Simulation summary

Formula & Space group & System & Method & Remark & Result \\
\hline
monoclinic ZrO2 & P21/c & F on O's site next to Y on Zr's site, charge -1, spin 1/2, on the O site with 3 Zr at a mean 2.09 Å, about C1 symmetry, nucleus: O with 4 Zr at 2.14 to 2.30 Å, 2.14 Å from the atom with the most spin & r2SCAN on HSE06 geometries & in a test radical the isotropic part was over 25% off the all-electron value & isotropic part of the ¹⁷O hyperfine tensor -4.22 MHz; anisotropic ¹⁷O hyperfine coupling constant b (A∥ = a + 2b) -6.17 MHz \\
W & Im-3m & Be on W's site & RPBE on r2SCAN geometries & not checked against measurements & E$_{sol}$(Be) vs. bulk Be 1.01 eV \\
hydroxylated (0001) face of α-phase Al$_2$O$_3$ carrying 15.3 × 10¹⁴ bridging OH/cm² & - & etch step *Al + *OH + HF(g) + H2O(g) → *Al-F + H2O(g) + H2O(g) (HF turning OH into H2O, with H2O as the proton's relay), 1.37 nm² cell & r2SCAN+rVV10 & - & r‡(O-Al), longer of two cleaved bonds 2.20 Å; lower-bound estimate of the imaginary harmonic frequency at the transition state 175 cm^-1 \\
amorphous In-Ga oxide (In:Ga = 2:1) & - & O atom (bonded to 2 In and 1 Ga; 2.79 Å from the defect) at an O vacancy (charge 0; the missing O was bonded to 2 In and 1 Ga; nearest metals Ga at 1.5 Å, In at 1.9 Å, In at 2.4 Å, In at 3.2 Å and Ga at 3.3 Å) & HSE06 on r2SCAN geometries & such values missed their lab check; a learned potential made the glass & oxygen-17 quadrupolar coupling C_Q 5.56 MHz \\
a shorted capacitor of polar (Pca21) HfO2 (001) between W(110) electrodes & - & 8 cation planes thick, bcc W strained to fit the film, abrupt single-domain model, polarization counted from cubic fluorite, with 1/2 O added and 1/2 H added for each outermost cation at its top interface, polarized toward the top interface & r2SCAN+rVV10 & not checked against measurements & out-of-plane polarization change ΔP$_z$ from cubic fluorite to the film-center structure at zero field 56.5 μC/cm2; mid-film electric displacement 57.1 μC/cm2; out-of-plane strain at the film centre with respect to bulk constrained to the same in-plane lattice -0.1 %; bulk value of the average out-of-plane cation–anion polar shift 0.29 Å \\
CH$_3$NCH$_2$CH(CH$_3$)O adsorbed on Al/Cu-terminated θ-CuAl$_2$(101) & - & - & r2SCAN+rVV10//rev-vdW-DF2 & the same calculation in rev-vdW-DF2 missed its lab check & E$_{form}$ using CH$_4$, NH$_3$, H$_2$O and H$_2$ gases as references 2.06 eV \\
single B atom inserted into amorphous Ti$_{60}$Ni$_{40}$ & - & in one cell, at the highest saddle of the easiest endless path, with nearby atoms Ni 1.96, Ni 2.10, Ti 2.18, Ti 2.26, Ti 2.28, Ti 2.44, Ti 2.51 Å away, without zero-point energy & PBEsol on rescaled r2SCAN geometries & not checked against measurements; a learned potential made the glass & permeation activation energy per atom, referred to the α-rhombohedral B reference state 0.33 eV; energy barrier to diffusion E$_{diff}$ 1.46 eV \\
polar orthorhombic (Pca21) Hf0.5Zr0.5O2 with N on 3.12% of the anion sites and F on 3.12% of the anion sites & - & stress-free, one quasi-random Hf16Zr16O60N2F2 cell, uniform polarization reversal with oxygen crossing the cation planes, through Pbcm & GGA-PBEsol & the same calculation in r2SCAN+rVV10 missed its lab check; real films switch at far lower fields & intrinsic coercive field from max. dE/dP along the path, forward switching 18.1 MV/cm; intrinsic coercive field from max. dE/dP along the path, backward switching 17.6 MV/cm \\
complexation reaction [MoO$_2$(C$_2$HO$_4$)$_2$(H$_2$O)] + C$_2$H$_2$O$_4$ ⇌ [MoO$_2$(C$_2$HO$_4$)$_2$(C$_2$H$_2$O$_4$)] + H$_2$O in aqueous medium & - & ligand, in any protonation state: oxalate & r2SCAN-D4/SMD//B3LYP-D4 with no outer waters & not checked against measurements, and ωB97M-V/SMD's mean absolute error on binding constants is 9.3 log units & common logarithm of the reaction equilibrium constant at 25 °C -4.0 \\
CH$_2$OH adsorbed on Ru(10-15) precovered with 1.2 dmpd per nm² & - & 1.69 nm² cell, dmpd: 2,4-dimethylpentadienyl & RPBE//rev-vdW-DF2 & the same calculation in rev-vdW-DF2 missed its lab check on clean surfaces; the clean surface's cell may differ in width & change in adsorbate binding energy from the clean surface (positive = weakened, negative = strengthened) 0.13 eV \\
zinc-blende InP & F-43m & Mn on In's site, charge -1, spin 5/2, about Td symmetry, nucleus: P with 4 In at 2.56 Å, 10.55 Å from the atom with the most spin, mean of 12 alike & HSE & - & site spin magnetisation (Voronoi-cell integration) 0.001 electrons \\
H-passivated Si$_{0.5}$Ge$_{0.5}$(100)-2×1 (one H on every dimer atom) after an uptake of 3.3 HCl/nm² & - & recoil ejection of H from the surface, kick along the outward normal to the H atom, which has 1 H-Ge bond to the surface and lies 2.10 Å below the highest atom, 1.22 nm² cell at 0 K, one trajectory after a recoil of 3.337 eV & r2SCAN molecular dynamics & - & maximum attractive force on the departing H atom 2.71 eV/Å; outward z-displacement of H at max. force 0.53 Å; polar angle of the outgoing velocity as the H comes free 30 deg; parallel kinetic energy E$_∥$ of H on clearing the surface 0.04 eV; instantaneous kinetic energy of the substrate atoms as the H breaks clear 0.02 eV; largest slab-atom displacement at the moment the ejected H comes clear 0.06 Å \\